DFT results

HISS run on an O vacancy with 2 N in place of 2 O beside it near the interface of amorphous SiO2 on amorphous InGaZnO4, 2.2 Å into the amorphous InGaZnO4 from interface 1 (remark: one site in one model; the same calculation in HSE06 missed its lab check) finished: (+2/+1) charge transition level above the a-InGaZnO₄ VBM = 1.94 eV, (+1/0) charge transition level above the a-InGaZnO₄ VBM = 2.18 eV
TASK run on C_O with added H near the a-Al₂O₃/a-InGaZnO₄ interface, 3.5 Å into the amorphous InGaZnO4 from interface 2 (remark: one site in one model; a metastable level in HSE06; the glass itself may hold the carrier; includes a wider rearrangement of the stack; an unsure charge correction; the same calculation in HSE06 missed its lab check) finished: (+4/+3) charge transition level above the a-InGaZnO₄ VBM = 0.53 eV, (+3/+2) charge transition level above the a-InGaZnO₄ VBM = 1.92 eV, (+2/+1) charge transition level above the a-InGaZnO₄ VBM = 1.60 eV